DFT results

## InS2SbSe in P21/m, sheet, 1 layer
HSE06+D3 results
E_vac − E_VBM: 6.3 eV

## stannite Cu2ZnGeS4 in I-42m, In substituting for Zn, 1 in 5
r2SCAN+rVV10 results
energy of substitution: 1.5 eV

## (100)-oriented InPt2U2 surface in P42/mnm, 14.8 Å film
PBEsol results
mean nearest-neighbour distance: 2.721 Å
slab thickness between the outermost nuclei: 13.61 Å
minimum interatomic distance: 2.505 Å

## MnAu3 in I4/mmm
PET-OMat-S (machine-learned potential) results
Voigt–Reuss–Hill shear modulus: 24.65 GPa
Young's modulus (Voigt–Reuss–Hill average): 69.29 GPa
elastic stiffness constant C11: 139.3 GPa
elastic stiffness constant C12: 109.0 GPa
elastic stiffness constant C13: 115.6 GPa
elastic stiffness constant C33: 142.4 GPa

## YAl in Pm-3m, neutral Al-on-Y antisite, 32-atom cell, Al-rich
vdW-DF2 results
defect formation energy: 0.1 eV

## Br3Cu2HgI in P1
r2SCAN results
cell length a: 5.968 Å
b-axis length: 5.969 Å
lattice parameter c: 7.013 Å

## Sb2S3 (antimony trisulfide) in P21/c, As incorporated on the Sb sublattice (site 1 of 2), 1 in 16
DD-r2SCANH results
calculated maximum bandgap in the neighbourhood of the Fermi energy: 2.483 eV
calculated occupied-unoccupied gap: 2.483 eV
experimental value: undoped Sb2S3 (Pnma): band gap 1.62 eV

## C2Ge13Sn in Cm, Al incorporated on the Ge sublattice (site 1 of 13), 1 in 39
PBEsol results
DOS near EF (about ±0.4 eV): 0.140 states/eV per atom

## (100)-oriented Ga2MoNb2 surface in P4/mbm, 13.5 Å film
r2SCAN results
mean nearest-neighbour distance: 2.581 Å
slab thickness between the outermost nuclei: 12.56 Å
minimum interatomic distance: 2.466 Å

## Ca2MnO6Sb in P21/m, Cd incorporated on the Mn sublattice, 1 in 4
HSE06 results
remark: not the ground state; doubtful: the cell isn't fully relaxed
calculated maximum bandgap in the neighbourhood of the Fermi energy: 0.587 eV
calculated occupied-unoccupied gap: 0.000 eV
total spin magnetic moment of the cell: 11 Bohr magnetons
maximum site-projected spin moment: 3.628 Bohr magnetons

## (001)-oriented Al4FeLa surface in Pmma, 6.9 Å film
AM05 results
calculated band-gap energy: 0.0 eV

## Cu2GeTe4Zn in I-4, Ga incorporated on the Ge sublattice, 1 in 5
r2SCAN results
cell length a: 6.016 Å
lattice parameter c: 11.98 Å
average distance from the dopant site to its 4 nearest neighbors: 2.638 Å
volumetric strain based on volume per atom: -0.377 %